Simulation summary

Calculations on cubic SrTiO3 with the study of doping limits (r2SCAN, against HSE06's band edges) yield a Fermi-level limit for hole doping, measured upward from the top of the valence band of 1.09 eV.

Calculations on CdIn2GeN4 (#31) with the study of doping limits (r2SCAN, against HSE06's band edges) yield a Fermi-level limit for hole doping, measured upward from the top of the valence band of 2.21 eV, an n-type pinning energy below the CBM of -1.68 eV and a larger of the n-type and p-type doping limits of 2.21 eV.

With the study of doping limits (r2SCAN+rVV10, against HSE06's band edges), we obtain for ordered HgTe0.25S0.75 (#31) a Fermi-level limit for hole doping, measured upward from the top of the valence band of 0.07 eV.

With the study of doping limits (r2SCAN, against HSE06's band edges), we obtain for ordered Mg0.5Zn0.5GeP2 (#82) a Fermi-level limit for hole doping, measured upward from the top of the valence band of 0.49 eV and an n-type pinning energy below the CBM of 0.341 eV.

Calculations on CuSi2P3 (#9) with the study of doping limits (r2SCAN, against HSE06's band edges) yield a Fermi-level limit for hole doping, measured upward from the top of the valence band of -0.48 eV and an n-type pinning energy below the CBM of -0.36 eV.

With the study of doping limits (r2SCAN+rVV10, against HSE06's band edges), we obtain for K2CdTe2 (#72) a Fermi-level limit for hole doping, measured upward from the top of the valence band of 0.18 eV.

With the study of doping limits (r2SCAN+rVV10, against HSE06's band edges), we obtain for CsTeSe3 (P21/c) a Fermi-level limit for hole doping, measured upward from the top of the valence band of -0.62 eV.

Calculations on chalcopyrite CuAlTe2 with the study of doping limits (r2SCAN+rVV10, against HSE06's band edges) yield a Fermi-level limit for hole doping, measured upward from the top of the valence band of -0.33 eV, an n-type pinning energy below the CBM of 1.44 eV and a larger of the n-type and p-type doping limits of 1.44 eV.

With the study of doping limits (r2SCAN+rVV10, against HSE06's band edges), we obtain for CuZn2GaTe4 (#82) a Fermi-level limit for hole doping, measured upward from the top of the valence band of 0.06 eV and an n-type pinning energy below the CBM of 0.72 eV.

With the study of doping limits (r2SCAN+rVV10, against HSE06's band edges), we obtain for BiInO3 (#161) a Fermi-level limit for hole doping, measured upward from the top of the valence band of 1.12 eV.

Calculations on PbSnO4 (#13) with the study of doping limits (r2SCAN, against HSE06's band edges) yield a Fermi-level limit for hole doping, measured upward from the top of the valence band of 0.98 eV and an n-type pinning energy below the CBM of -2.39 eV.

With the study of doping limits (r2SCAN, against HSE06's band edges), we obtain for MgAu2F8 (#14) a Fermi-level limit for hole doping, measured upward from the top of the valence band of -0.29 eV.

Calculations on α-BaZn2As2 (Pnma) with the study of doping limits (r2SCAN+rVV10, against HSE06's band edges) yield a Fermi-level limit for hole doping, measured upward from the top of the valence band of -0.96 eV and an n-type pinning energy below the CBM of -0.05 eV.

Calculations on Zn3BeSe4 (#121) with the study of doping limits (r2SCAN, against HSE06's band edges) yield a Fermi-level limit for hole doping, measured upward from the top of the valence band of -0.46 eV and an n-type pinning energy below the CBM of 0.35 eV.

Calculations on La3BiO6 (Ibca) with the study of doping limits (r2SCAN, against HSE06's band edges) yield a Fermi-level limit for hole doping, measured upward from the top of the valence band of 0.66 eV and an n-type pinning energy below the CBM of 2.33 eV.

Calculations on AuSiP (#160) with the study of doping limits (r2SCAN, against HSE06's band edges) yield a Fermi-level limit for hole doping, measured upward from the top of the valence band of 0.33 eV.

Calculations on Ga4SnSb2Te (I-4) with the study of doping limits (r2SCAN+rVV10, against HSE06's band edges) yield a Fermi-level limit for hole doping, measured upward from the top of the valence band of 0.09 eV and an n-type pinning energy below the CBM of 0.49 eV.

Calculations on GeSi2O6 (#5) with the study of doping limits (r2SCAN, against HSE06's band edges) yield a Fermi-level limit for hole doping, measured upward from the top of the valence band of 0.75 eV and an n-type pinning energy below the CBM of 0.20 eV.

With the study of doping limits (r2SCAN+rVV10, against HSE06's band edges), we obtain for Ga5GeSb3Te (#1) a Fermi-level limit for hole doping, measured upward from the top of the valence band of -0.04 eV and an n-type pinning energy below the CBM of 0.60 eV.

With the study of doping limits (r2SCAN, against HSE06's band edges), we obtain for LaN (#107) a Fermi-level limit for hole doping, measured upward from the top of the valence band of 0.66 eV and an n-type pinning energy below the CBM of -1.874 eV.

Calculations on La3InO6 (#148) with the study of doping limits (r2SCAN, against HSE06's band edges) yield a Fermi-level limit for hole doping, measured upward from the top of the valence band of 1.03 eV and an n-type pinning energy below the CBM of 0.93 eV.

Calculations on ordered InAs0.75P0.25 (#25) with the study of doping limits (r2SCAN+rVV10, against HSE06's band edges) yield a Fermi-level limit for hole doping, measured upward from the top of the valence band of -0.52 eV and an n-type pinning energy below the CBM of -1.06 eV.

Calculations on Sc2GeTe4 (#12) with the study of doping limits (r2SCAN, against HSE06's band edges) yield a Fermi-level limit for hole doping, measured upward from the top of the valence band of 0.61 eV, an n-type pinning energy below the CBM of 1.03 eV and a minimum of the electron and hole doping limits of 0.61 eV.

With the study of doping limits (r2SCAN, against HSE06's band edges), we obtain for SrGeSe2 (P21/c) a Fermi-level limit for hole doping, measured upward from the top of the valence band of -0.04 eV, an n-type pinning energy below the CBM of 0.67 eV and a minimum of the electron and hole doping limits of -0.04 eV.

Calculations on Ca2NF (#141) with the study of doping limits (r2SCAN, against HSE06's band edges) yield a Fermi-level limit for hole doping, measured upward from the top of the valence band of 0.45 eV, an n-type pinning energy below the CBM of 0.60 eV and a minimum of the electron and hole doping limits of 0.45 eV.

With the study of doping limits (r2SCAN, against HSE06's band edges), we obtain for Sr2HfO4 (#55) a Fermi-level limit for hole doping, measured upward from the top of the valence band of 0.91 eV, an n-type pinning energy below the CBM of 0.14 eV and a minimum of the electron and hole doping limits of 0.14 eV.

Calculations on pyrite-type CdSe2 (#205) with the study of doping limits (r2SCAN+rVV10, against HSE06's band edges) yield a Fermi-level limit for hole doping, measured upward from the top of the valence band of -0.46 eV.

Calculations on YF3 (#165) with the study of doping limits (r2SCAN, against HSE06's band edges) yield a Fermi-level limit for hole doping, measured upward from the top of the valence band of 1.03 eV and an n-type pinning energy below the CBM of 1.32 eV.

Calculations on Pb3(BO3)2 (#12) with the study of doping limits (r2SCAN+rVV10, against HSE06's band edges) yield a Fermi-level limit for hole doping, measured upward from the top of the valence band of 0.68 eV.

With the study of doping limits (r2SCAN, against HSE06's band edges), we obtain for SnGe2O6 (P42/mnm) a Fermi-level limit for hole doping, measured upward from the top of the valence band of 0.65 eV, an n-type pinning energy below the CBM of -1.57 eV and a minimum of the electron and hole doping limits of -1.57 eV.

Calculations on Zn3Ga2Ge3N8 (#81) with the study of doping limits (r2SCAN, against HSE06's band edges) yield a Fermi-level limit for hole doping, measured upward from the top of the valence band of 1.74 eV, an n-type pinning energy below the CBM of 0.38 eV and a larger of the n-type and p-type doping limits of 1.74 eV.

Calculations on GeI2F2 (#15) with the study of doping limits (r2SCAN+rVV10, against HSE06's band edges) yield a Fermi-level limit for hole doping, measured upward from the top of the valence band of 0.22 eV.